An Al atom (bonded to 4 O at 1.75 to 1.92 Å; 2.8 Å from the defect's centre; 3.3 Å into the amorphous Al2O3 from the electrode's outer plane) at an O vacancy (1.9 Å into the amorphous Al2O3 from the electrode's outer plane) in a stack of TiN(001)/a-Al$_2$O$_3$/TiN(001) MIM structure with 5.2 added oxygen atoms per nm² was studied in r2SCAN ΔSCF (remark: atoms' shifts narrowly missed their lab check; one small model of the interface; the stack has a lower, rebuilt form; the frozen core made Al's shifts 12% off in test molecules), where its ΔE$_B$(Al 2p) relative to the same atom in the defect-free system equals 0.63 eV.

CaGeO3 perovskite (Pnma) was studied in HSE06 on r2SCAN+rVV10 geometries, where its computed bandgap equals 3.99 eV.

the elementary step Al(C$_2$H$_5$)$_3$Cl* + Rh(CO)$_2$* → Al(C$_2$H$_5$)$_2$Cl* + Rh(C$_2$H$_5$)(CO)$_2$* on Al/Rh-terminated RhAl(110) was studied in optB88-vdW//rev-vdW-DF2 (remark: the same calculation in rev-vdW-DF2 missed its lab check; only an estimate, as no saddle converged), where its energy barrier measured from the isolated adsorbed reactants equals 0.52 eV.

Within rev-vdW-DF2//r2SCAN+rVV10, the reaction Hthd → C11H19O2* + H* (in which further bonds part too; Hthd = 2,2,6,6-tetramethyl-3,5-heptanedione (enol)) on clean (110) facet of W (lateral cell area: 1.48 nm²) (remark: not checked against measurements; other bonds change too) is found to have a reaction energy from the separated reactants to the adsorbed products of -3.18 eV.

Within r2SCAN+rVV10, zinc blende Al0.83Sc0.17N with La on 2.08% of the cation sites (stress-free, one quasi-random Al39Sc8LaN48 cell) is found to have a mean q$_B$(Al) of 2.49 e, a mean q$_B$(Sc) of 1.86 e, a mean q$_B$(La) of 1.76 e and a mean q$_B$(N) of -2.37 e.

Within transition-state theory on rev-vdW-DF2//r2SCAN+rVV10, the reaction SiHCl3(g) → SiHCl2* + Cl* (dissociative adsorption) at the two atoms of one dimer (bare Si and bare Si) on H-terminated Si(001)-(2×1) apart from the reaction site, with one subsurface C atom directly below the reaction site (2.36 nm² slab cell) (remark: r2SCAN+rVV10 missed its lab check on barriers) is found to have a base-10 logarithm of the rate constant (s⁻¹) at 800 °C, with the adsorbed state as the initial state of 11.0 and a base-10 logarithm of the rate constant (s⁻¹) at 1000 °C, with the adsorbed state as the initial state of 11.1.

Within HSE06 hybrid DFT, an As atom (bonded to 1 Al at 2.45 Å and 3 Ga at 2.46 Å; 0.7 Å into the GaAs from the interface) in a stack of commensurately strained Al$_{0.25}$Ga$_{0.75}$As on (001) GaAs (remark: one small model of the interface; the alloy is an ordered stand-in) is found to have a ground-state IAO charge of As of -0.14 e.

Within r2SCAN meta-GGA, the W-doped Σ3(110) twist grain boundary in bcc molybdenum (solute coverage of one atom per 0.84 nm²) (remark: not checked against measurements) is found to have a solute segregation energy at the fracture surface, lowest-energy site of both surfaces, relative to a substitutional site in bulk Mo (negative means attraction to the surface) of 0.01 eV.

An O atom (bonded to 1 In, 1 Ga and 2 Zn; 2.89 Å from the defect) at interstitial H (charge -1; as H on metal; nearest metals Zn at 1.7 Å, Zn at 1.8 Å, Zn at 2.9 Å, In at 3.0 Å and Ga at 3.6 Å) in low-density a-InGaZnO$_4$ (ρ = 5.24 g/cm³) was studied in r2SCAN meta-GGA (remark: not checked against measurements; a learned potential made the glass; usually not the lowest form at this charge; includes a lasting rearrangement of the glass; without the cell's charged background, about 0.2 eV higher per unit of positive charge; with the core hole its sign may differ), where its initial-state O 1s binding energy relative to the average for oxygen in the defect-free film equals 0.80 eV and its ΔE$_B$(O 1s, initial state) with respect to the same site in the defect-free cell equals 0.03 eV.

HCOOH on AlN(0001) where each top Al atom carries either NH$_2$ (three in four) or NH$_3$ (one in four) (molecularly adsorbed at 1.00 per nm²) was studied in rev-vdW-DF2//r2SCAN+rVV10 (remark: not checked against measurements; the slab has an unscreened polarization field; at best metastable, as a reacted form is lower in r2SCAN+rVV10), where its E$_{ads}$ (negative for stable adsorption) equals -0.56 eV.

Within r2SCAN meta-GGA, a Ga atom (bonded to 4 O; 3.11 Å from the defect) at interstitial H (charge -1; as H on metal; nearest metals Zn at 1.8 Å, In at 1.8 Å, Ga at 2.5 Å, Ga at 3.1 Å and In at 3.2 Å) in amorphous InGaZnO_x (In/Ga/Zn molar ratio 2/2/1) (remark: such values missed their lab check; a learned potential made the glass; usually not the lowest form at this charge) is found to have a ⁷¹Ga quadrupolar coupling constant C_Q of 27.0 MHz and a quadrupolar asymmetry parameter η$_Q$ of 0.11.

the reaction Ru(CH3C(CH2)CHC(CH2)CH2)(EtCp)* → Ru(EtCp)* + CH3C(CH2)CHC(CH2)CH2* on Ru(10-15) was studied in rev-vdW-DF2 (remark: this method puts whole depositions too far uphill), where its energy of reaction with all species adsorbed separately equals -1.20 eV.